First-principles data

DFT (PBE) gives the (10-10) surface of Sn3SeTe2 in P-3m1 (3.8 Å film) a computed band gap of 0.00 eV.
DFT (PBEsol) gives monoclinic Cu3AlIn2O6 in C2/m an avg. distance from In to its 6 NNs of 2.178 Å and an avg. distance from Al to its 6 NNs of 1.935 Å.
SevenNet-0 (machine-learned potential) gives Ge3STe2 in Cm (remark: doubtful: it relaxed to a cell whose proportions differ from the given one's by over 8%) a cell volume per atom of 27.5 Å³/atom.
DFT (PBEsol) predicts that an orthorhombic MnCoP(010) slab in Pnma (5.1 Å film) has a surface energy of 2.51 J/m².
DFT (PBEsol) predicts that an orthorhombic GeSi2(010) slab in Imma (11.7 Å film, hydrogen-capped) has a film thickness t between the outermost non-hydrogen atom centers of 9.745 Å and a shortest distance between non-H atoms of 2.350 Å.
DFT (PBEsol) predicts that rhombohedral TiSn3S4Te4 in R3m has a D(E) averaged from about 0.4 eV below to about 0.4 eV above EF of 0.411 states/eV per atom.
PBE+D3(BJ) predicts that Li4TeSeO8 in Amm2 has a computed band gap of 2.72 eV.
DFT (PBEsol) gives TaWMo in Fmm2 a D(E) averaged from about 0.2 eV below to about 0.2 eV above EF of 0.476 states/eV per atom and a ⟨vF⟩ of 7.773 10⁵ m/s.
SevenNet-l3i5 (machine-learned potential) gives Ca2MgPtPd in Imm2 a bulk elastic modulus of 65 GPa.
DFT (PBE) gives bismuth incorporated on the selenium sublattice (Bi_Se) in tetragonal Li4BaSe2I2 in P4/mmm (1 in 8) a total spin magnetic moment of the cell of 1 μB and a maximum atom-resolved spin moment of 0.241 μB.
r2SCAN meta-GGA gives Fe substituting for Al in AlIn3N4 in P-43m (1 in 4) a substitution energy of 3.25 eV.
PBE+D3(BJ) gives a 2D sheet of monoclinic Hf2ZrS6 in C2/m (2 layers) an ionisation energy of 6.35 eV.